* orthorhombic Sr5CaAs4P2 (Amm2, #38): HSE06 ΔEf -1.20 eV atom⁻¹
* trigonal Ag5Ge2O6 (P-31m, #162), neutral Ge-on-Ag antisite defect (Ge_Ag) (10-fold site), 39-atom cell: r²SCAN+D3(BJ)-ATM density of states within about 0.4 eV of the Fermi energy 0.159 states/eV per atom
* Zn4Ga5Al2 (C2/m), (100) surface, 10.4 Å film: PBEsol surface energy σ 0.61 J m-2
* La2Pd2PAsO2 (P4mm), neutral La vacancy (site 1 of 2), 32-atom cell, from the pure elements: HSE06 (remark: doubtful: it includes the strain energy of another functional's geometry) ΔEf 7.21 eV
* monoclinic LaZnGa3 (P21/m, #11): HSE06 density of states within about 0.2 eV of the Fermi energy 0.265 states/eV per atom
* In3Sb2 (P-3m1), (10-10) surface, 12.7 Å film: PBEsol calculated bandgap 0.00 eV
* orthorhombic LaRu2SiP (Fmm2, #42): PBEsol+DMFT calculated bandgap 0.00 eV
* orthorhombic WMo2Ge6 (010) surface (Immm, #71), 16.4 Å film: PET-OMat-S (machine-learned potential) surface energy σ 1.27 J m-2
* NiSn2 (Fm-3m), neutral Ni vacancy, 24-atom cell: rev-vdW-DF2 (remark: doubtful) density of states within about 0.4 eV of the Fermi energy 0.399 states/eV per atom
* monoclinic K3TaNb2O9 (Pm, #6), neutral Nb-site vacancy (V_Nb) (site 1 of 2), 30-atom cell, from the pure elements: r2SCAN ΔEf 18.34 eV
* tetragonal Ti2Mn2Ir2GaSi (P-4m2, #115), Sn on the Si site (Sn_Si), 1 in 4: r2SCAN density of states within about 0.4 eV of the Fermi energy 0.417 states/eV per atom, DOS spin polarization near EF -58.91 %, net spin magnetization integrated over the cell 3.67 Bohr magnetons, largest on-site spin moment 1.189 Bohr magnetons
* rhombohedral Hf2Ti2VN5 (R-3m, #166), neutral Hf-on-Ti antisite defect (Hf_Ti), 40-atom cell, from the pure elements: HSE06 (remark: doubtful: it includes the strain energy of another functional's geometry) ΔEf -0.58 eV
* cubic Fr2MoCl6 (Fm-3m, #225), neutral Cl-site vacancy (V_Cl), 36-atom cell: HSE06 density of states within about 0.4 eV of the Fermi energy 0.117 states/eV per atom, DOS spin polarization near EF 99.98 %, net spin magnetization integrated over the cell 9 Bohr magnetons, largest on-site spin moment 2.122 Bohr magnetons
* Hf4MnRh3 (P4/mmm), (110) surface, 11.4 Å film: HISS density of states within about 0.2 eV of the Fermi energy 0.307 states/eV per atom
* tetragonal V3Mo2Ru (P4/mmm, #123): optB88-vdW (remark: doubtful: it includes the strain energy of another functional's geometry) ΔEf -0.21 eV atom⁻¹
* tetragonal Sc4ZrNi5 (110) surface (P4/mmm, #123), 8.8 Å film: optPBE-vdW calculated bandgap 0.00 eV
* Ge11C (C2): r2SCAN a-axis length 8.161 Å, lattice parameter b 8.083 Å, lattice parameter c 7.001 Å
* tetragonal AgTlI2 (I4/mcm, #140), neutral interstitial Li (Li_i), 32-atom cell, from the pure elements: r2SCAN ΔEf -0.24 eV
* monoclinic Ta2W3S5Se5 (Cm, #8), Te on the Se site (Te_Se) (site 1 of 5), 1 in 15: MACE-MPA-0 (machine-learned potential) (remark: doubtful: it includes the strain energy of another functional's geometry) ΔE_sub 0.67 eV
* TlSe-type TlInTe2 (101) surface, 10.8 Å film: HSE06 ionisation energy 4.96 eV
* orthorhombic Rh3Ni (110) surface (Pmmm, #47), 4.3 Å film: LDA (remark: doubtful: the smearing may have much effect on the result) magnetic moment 0.04 Bohr magnetons per atom
* A15 Ti3Ir (Pm-3n), Rh substituting for Ir, 1 in 8: PBEsol density of states within about 0.4 eV of the Fermi energy 1.321 states/eV per atom
* trigonal ScPd2AgGa2 (11-20) surface (P-3m1, #164), 8.8 Å film: HSE06 electron work function 4.37 eV
* orthorhombic Ru3Co3Ge2Si4 (Amm2, #38), neutral Co-on-Si antisite defect (Co_Si) (next to 4 Co, 2 Ge, 4 Ru and 4 Si), 36-atom cell, from the pure elements: HSE06 (remark: doubtful: it includes the strain energy of another functional's geometry) ΔEf -0.04 eV